DFT results

crystal & space group & case & functional & remark & result & measured \\
\hline
TiTaWN3 & Pm & at 3 GPa & r2SCAN & - & mean density of states in a window of roughly ±0.4 eV centred on EF 0.177 states/eV per atom & - \\
PtNi7Si8 & Cm & at a pressure of 2.5 GPa & PBE & - & mean density of states in a window of roughly ±0.4 eV centred on EF 0.292 states/eV per atom & - \\
VSn3S8 & P2/m & [100] axis strained uniaxially by +0.75% & LDA & - & mean density of states in a window of roughly ±0.4 eV centred on EF 0.352 states/eV per atom; spin polarization ratio near the Fermi energy 36.65 %; max. atomic spin moment ms 0.697 Bohr magnetons & - \\
ordered Ta0.5Nb0.5C & Cm & [001] axis strained uniaxially by +0.5% & PBEsol & - & mean density of states in a window of roughly ±0.4 eV centred on EF 0.336 states/eV per atom; ΔE vs. the undeformed cell 0.410 meV per atom; uniaxial tensile stress (negative in compression) 2.404 GPa & - \\
MnHg & Pm-3m & - & WC & - & mean density of states in a window of roughly ±0.4 eV centred on EF 0.551 states/eV per atom; max. atomic spin moment ms 3.806 Bohr magnetons & ordered moment = 3.7 μB (powder, for Mn, neutron diffraction) \\
ZrMo2ReS8 & P3m1 & +2.4% biaxial strain in the (0001) plane & rev-vdW-DF2 & doubtful & mean density of states in a window of roughly ±0.4 eV centred on EF 0.279 states/eV per atom & - \\
Na9Sn4 & Cmcm & +4.5% [010]/[001] shear strain & PBE & - & mean density of states in a window of roughly ±0.4 eV centred on EF 0.286 states/eV per atom; ΔE vs. the undeformed cell 1.239 meV per atom; shearing stress 0.317 GPa & - \\
PdNi7Ge7Si & Pm & - & PBEsol & - & mean density of states in a window of roughly ±0.4 eV centred on EF 0.348 states/eV per atom & - \\
TiWSn4 & Fdd2 & +1.5% (001) biaxial strain & PBEsol & - & mean density of states in a window of roughly ±0.4 eV centred on EF 0.586 states/eV per atom; ΔE vs. the undeformed cell 5.812 meV per atom; mean in-plane normal stress in the tension-positive convention 3.030 GPa & - \\
NbWMo2Se8 & P3m1 & - & optB88-vdW & - & mean density of states in a window of roughly ±0.4 eV centred on EF 0.219 states/eV per atom & - \\
Y3Pd4 & R-3 & at a pressure of 2 GPa & r2SCAN & - & mean density of states in a window of roughly ±0.4 eV centred on EF 0.479 states/eV per atom & - \\
cobalt metal (Co) & Fm-3m & - & TPSS & doubtful & mean density of states in a window of roughly ±0.4 eV centred on EF 2.256 states/eV per atom & - \\